At the DFT (r2SCAN) level, SiS2 [C2] shows a length of lattice vector a of 18.68 angstrom, a unit cell dimension b of 5.191 angstrom and a c-axis lattice parameter of 5.592 angstrom.

At the r2SCAN+D3(BJ) level, Cu substituting for Zn in a sheet of ZnIn2Se4 (1 in 4) (remark: doubtful: the moment doesn't fit the electron count, so bands are partly filled on this k-mesh) shows a net spin magnetic moment per cell of 0.778 μB and a largest atomic spin magnetic moment of 0.229 μB.

According to PET-OMat-S (machine-learned potential), the neutral point defect Mg_{In} in In₄Mg₅Pd₄ [P1̄] (26-atom supercell, referenced to the pure elements) (remark: doubtful: it relaxed to a cell whose proportions differ from the given one's by over 8%) has a defect formation enthalpy ΔHf of -0.24 eV.

According to DFT (r2SCAN), Cu8Sb [I4/mmm] has a length of lattice vector a of 7.802 angstrom, a c-axis lattice parameter of 3.754 angstrom, a density ρ of 9.157 g/cm³, an avg. NN distance rNN of 2.510 angstrom and a separation of the closest pair of atoms of 2.470 angstrom.

According to HISS, the point defect W_{Sc} (8-fold site) in AgPt₃Sc₄ [R3̄m] (on 1 of 16 sublattice sites) has a mean density of states in a window of roughly ±0.4 eV centred on EF of 0.483 states/eV per atom.

According to hybrid DFT (HSE06), the point defect Hf_{Cr} (14-fold site) in Cr [Pm3̄n] (on 1 of 32 sublattice sites) has a mean density of states in a window of roughly ±0.4 eV centred on EF of 0.455 states/eV per atom.

According to MACE-MPA-0 (machine-learned potential), Al₅Fe₄Ir [P4/mmm] has an elastic constant C44 of 132.6 GPa, a νH of 0.231, an aggregate compressional wave velocity VP of 6.167 km/s, an isotropic aggregate VS of 3.646 km/s and a Debye temperature (elastic) of 523.4 K.

According to DFT (r2SCAN), the point defect Sn_{Pd} (11-fold site) in GePd₂ [P31m] (on 1 of 18 sublattice sites) has a ΔE_sub of 1.71 eV.

At the r2SCAN+D3(BJ) level, Se substituting for S (site 1 of 2) in Zr3S2Te4 [P3m1] (12.5% Se) (remark: doubtful: the k-mesh, or the interpolation on it, may be too coarse) shows a mean density of states in a window of roughly ±0.4 eV centred on EF of 0.194 states/eV per atom.

At the DFT-PBEsol level, the point defect O_{S} (6-fold site) in BaHfS₃ [Cmmm] (on 1 of 18 sublattice sites) shows a ΔE_sub of -2.62 eV.

According to hybrid DFT (HSE06), the (110) surface of Pd5Cu4 [I4/mmm] (11.4 Å film) has a mean density of states in a window of roughly ±0.2 eV centred on EF of 0.320 states/eV per atom.

At the DFT (r2SCAN) level, Mo₃NbS₇Se [Pm] (remark: doubtful) shows a mean density of states in a window of roughly ±0.4 eV centred on EF of 0.255 states/eV per atom.

At the PET-MAD-S 1.6 (machine-learned potential) level, a neutral Mg-on-Sn antisite in Mg3Zn2Sn [P4/mmm] (54-atom cell, from the pure elements) shows a defect formation enthalpy ΔHf of -0.31 eV.

At the DFT-PBEsol level, a (100)-oriented FePt₂W surface [I4/mmm] (5.7-Å-thick slab) shows a magnetic moment of 0.71 μ_B/atom.

At the hybrid DFT (HSE06) level, Ba₃In₄La [P4/mmm] shows a mean density of states in a window of roughly ±0.4 eV centred on EF of 0.587 states/eV per atom.

At the PBEsol+D3(BJ) level, a thin (100)-oriented layer of AgAsFLa (slab thickness of about 8 Å, surface indexed in the ordered cell) shows a calculated electronic band gap of 0.00 eV.

According to DFT (r2SCAN), AgCuIn₂Ni₂ [P3m1] has a calculated electronic band gap of 0.00 eV.

At the DFT-PBEsol level, AuSiV₆ [Pm3̄] shows a mean density of states in a window of roughly ±0.4 eV centred on EF of 1.303 states/eV per atom, a spin polarisation near the Fermi level of -1.33 % and a largest atomic spin magnetic moment of 0.147 μB.

At the optPBE-vdW level, the point defect Sb_{Te} in In₂NiTe₄ [I4̄] (on 1 of 20 sublattice sites) shows a mean density of states in a window of roughly ±0.4 eV centred on EF of 0.710 states/eV per atom.

At the RS-DDH level, the neutral point defect Geᵢ in Cd₄GeO₈Si [P2/m] (28-atom supercell) shows a calculated widest DOS gap near the Fermi level EF of 1.452 eV and a calculated highest occupied to lowest unoccupied eigenvalue gap of 0.722 eV.

At the hybrid DFT (HSE06) level, the (100) surface of Hg2Zn3S5 [Imm2] (5.9 Å film) shows an ionization potential (IP) of 6.48 eV.

According to hybrid DFT (HSE06), Ti substituting for Fe in monoclinic FeAsO4 [P21/c] (1 in 8) (remark: not the ground state; doubtful: it includes the strain energy of another functional's geometry) has a ΔE_sub of -3.46 eV.

At the r2SCAN+rVV10 level, Pt substituting for Ru in Ba2LaRuO6 [R-3] (1 in 4) (remark: not the ground state) shows a ΔE_sub of 2.33 eV.

At the hybrid DFT (HSE06) level, Pt₂SrZn₄ [P4₂/mnm] shows a mean density of states in a window of roughly ±0.4 eV centred on EF of 0.234 states/eV per atom.